Computed values

Y4RuNi3 (P4/mmm) by SOGGA => N(E) within ~0.2 eV of EF 0.548 states/eV per atom
Rb2NbCl6 (Fm-3m), (111) surface, 23.0 Å film by WC => N(E) within ~0.2 eV of EF 1.174 states/eV per atom